| Compound | Symmetry | Case | Theory | Remark | Result |
|---|---|---|---|---|---|
| Ag$_2$Lu | I4/mmm, no. 139 | - | RPBE + Boltzmann transport with electron-phonon scattering | the same calculation in r2SCAN missed its lab check on Hall coefficients for a constant mean free path | ordinary Hall coefficient R$_0$ at 295 K in a weak field parallel to a (negative for electron-like carriers) -3.00 ×10⁻¹⁰ m³/C; initial slope dρ_H/dB of the ordinary Hall resistivity at 295 K for B ∥ c (negative if electron-like) 0.570 ×10⁻¹⁰ m³/C; ordinary R$_H$ at 295 K (low-field limit, directional average, negative if electron-like) -1.81 ×10⁻¹⁰ m³/C; phonon-limited μ$_H$ at 295 K (from directional averages) 24 cm2/V·s |
| Re$_3$N | P-6m2, no. 187 | r²SCAN geometry | LAK + Boltzmann transport with a constant mean free path | the same calculation in r2SCAN missed its lab check | ordinary Hall coefficient R$_0$ at 295 K in a weak field parallel to a (negative for electron-like carriers) 0.180 ×10⁻¹⁰ m³/C; initial slope dρ_H/dB of the ordinary Hall resistivity at 295 K for B ∥ c (negative if electron-like) -1.88 ×10⁻¹⁰ m³/C; ordinary R$_H$ at 295 K (low-field limit, directional average, negative if electron-like) -0.506 ×10⁻¹⁰ m³/C |
| Ta5Ga3 | I4/mcm | r2SCAN structure | LAK + Boltzmann transport with a constant mean free path | the same calculation in r2SCAN missed its lab check; so anisotropic that a polycrystal's value can lie far from the mean | ordinary Hall coefficient R$_0$ at 295 K in a weak field parallel to a (negative for electron-like carriers) 7.61 ×10⁻¹⁰ m³/C; initial slope dρ_H/dB of the ordinary Hall resistivity at 295 K for B ∥ c (negative if electron-like) 1.55 ×10⁻¹⁰ m³/C; ordinary R$_H$ at 295 K (low-field limit, directional average, negative if electron-like) 5.59 ×10⁻¹⁰ m³/C |
| indium monotelluride | Fm-3m, no. 225 | r²SCAN geometry | PBEsol + Boltzmann transport with a constant mean free path | the same calculation in r2SCAN missed its lab check; without dispersion, so weakly bound layers or chains may lie too far apart | ordinary low-field Hall coefficient R$_H$ at 295 K (negative for electrons) -3.59 ×10⁻¹⁰ m³/C |
| PtSrGe$_3$ | I4mm, no. 107 | r²SCAN geometry | r²SCAN + Boltzmann transport with a constant mean free path | this method missed its lab check; the bands' parts of the mean Hall coefficient nearly cancel, so unequal scattering could change even its sign | ordinary Hall coefficient R$_0$ at 295 K in a weak field parallel to a (negative for electron-like carriers) 0.422 ×10⁻¹⁰ m³/C; initial slope dρ_H/dB of the ordinary Hall resistivity at 295 K for B ∥ c (negative if electron-like) 4.37 ×10⁻¹⁰ m³/C; ordinary R$_H$ at 295 K (low-field limit, directional average, negative if electron-like) 1.74 ×10⁻¹⁰ m³/C |
| Au$_2$SrGe$_2$ | I4/mmm, no. 139 | r²SCAN geometry | r²SCAN + Boltzmann transport with a constant relaxation time | this method missed its lab check on Hall coefficients for a constant mean free path | ordinary Hall coefficient R$_0$ at 295 K in a weak field parallel to a (negative for electron-like carriers) 2.53 ×10⁻¹⁰ m³/C; initial slope dρ_H/dB of the ordinary Hall resistivity at 295 K for B ∥ c (negative if electron-like) -1.25 ×10⁻¹⁰ m³/C; ordinary R$_H$ at 295 K (low-field limit, directional average, negative if electron-like) 1.27 ×10⁻¹⁰ m³/C |
| Zn$_3$Au$_6$Sr$_2$ | R-3c, no. 167 | r²SCAN geometry | PBEsol + Boltzmann transport with a constant relaxation time | the same calculation in r2SCAN missed its lab check on Hall coefficients for a constant mean free path; the mean Hall coefficient's sign depends on the scattering that is assumed | ordinary Hall coefficient R$_0$ at 295 K in a weak field parallel to a (negative for electron-like carriers) -1.12 ×10⁻¹⁰ m³/C; initial slope dρ_H/dB of the ordinary Hall resistivity at 295 K for B ∥ c (negative if electron-like) 2.25 ×10⁻¹⁰ m³/C; ordinary R$_H$ at 295 K (low-field limit, directional average, negative if electron-like) 0.003 ×10⁻¹⁰ m³/C |
| NiTaP$_2$ | Pnma, no. 62 | r2SCAN-relaxed structure, b < a < c | r²SCAN with spin–orbit coupling + Boltzmann transport with a constant relaxation time | the same calculation in r2SCAN missed its lab check on Hall coefficients for a constant mean free path | ordinary Hall coefficient R$_0$ at 295 K in a weak field parallel to a (negative for electron-like carriers) 9.85 ×10⁻¹⁰ m³/C; ordinary Hall effect (OHE) coefficient in a weak b-axis magnetic field at 295 K (negative for electrons) 3.90 ×10⁻¹⁰ m³/C; initial slope dρ_H/dB of the ordinary Hall resistivity at 295 K for B ∥ c (negative if electron-like) 0.858 ×10⁻¹⁰ m³/C; ordinary R$_H$ at 295 K (low-field limit, directional average, negative if electron-like) 4.87 ×10⁻¹⁰ m³/C |